DFT results

rhombohedral WRu4Ga3 [R-3m, No. 166] by r2SCAN → elastic tensor component C11 401 GPa, elastic tensor component C12 180 GPa, elastic tensor component C13 177 GPa, elastic tensor component C33 401 GPa, elastic tensor component C44 104 GPa, elastic tensor component C14 1.3 GPa
triclinic RbTeS3 [P-1, No. 2] by r²SCAN+rVV10 → elastic tensor component C44 9.2 GPa, elastic tensor component C55 8.5 GPa, elastic tensor component C66 8.7 GPa, elastic tensor component C14 -0.2 GPa, elastic tensor component C15 2.0 GPa, elastic tensor component C16 -2.4 GPa
monoclinic Na2In2GeSe6 [Cc, No. 9] by r²SCAN+rVV10 → elastic tensor component C46 0.4 GPa
rhombohedral LuBi(BO3)2 [R-3, No. 148] by r2SCAN → elastic tensor component C11 268 GPa, elastic tensor component C12 117 GPa, elastic tensor component C13 109 GPa, elastic tensor component C33 154 GPa, elastic tensor component C44 61.7 GPa, elastic tensor component C14 28.0 GPa
monoclinic Ca3Ag4Si2 [C2/m, No. 12] by r2SCAN → elastic tensor component C44 24.1 GPa, elastic tensor component C55 16.1 GPa, elastic tensor component C66 22.6 GPa, elastic tensor component C15 -18.5 GPa, elastic tensor component C25 -3.6 GPa, elastic tensor component C35 -22.9 GPa
monoclinic K3ErCl6 [P2_1/c, No. 14] by r²SCAN+rVV10 → elastic tensor component C46 -1.1 GPa
orthorhombic CaAu2SnS4 [I222, No. 23] by r²SCAN+rVV10 (remark: elastically unstable) → elastic tensor component C11 69.2 GPa, elastic tensor component C12 12.1 GPa, elastic tensor component C13 29.1 GPa, elastic tensor component C22 60.1 GPa, elastic tensor component C23 14.3 GPa, elastic tensor component C33 33.1 GPa
tetragonal AgIn3As2Se2 [P-4m2, No. 115] by r²SCAN+rVV10 → elastic tensor component C11 90.4 GPa, elastic tensor component C12 30.2 GPa, elastic tensor component C13 47.5 GPa, elastic tensor component C33 72.9 GPa, elastic tensor component C44 21.6 GPa, elastic tensor component C66 12.1 GPa
tetragonal HfAuIn2 [P4/mmm, No. 123] by r2SCAN → elastic tensor component C11 155 GPa, elastic tensor component C12 98.5 GPa, elastic tensor component C13 84.4 GPa, elastic tensor component C33 164 GPa, elastic tensor component C44 53.7 GPa, elastic tensor component C66 50.1 GPa
monoclinic InPS4 [C2/m, No. 12] by r²SCAN+rVV10 → elastic tensor component C46 -1.4 GPa
La3Al2Sn4 [C2/m] by r2SCAN → elastic tensor component C46 19.1 GPa
tetragonal Ti8N5 [P-4m2, No. 115] by r2SCAN → elastic tensor component C11 364 GPa, elastic tensor component C12 208 GPa, elastic tensor component C13 120 GPa, elastic tensor component C33 365 GPa, elastic tensor component C44 129 GPa, elastic tensor component C66 71.1 GPa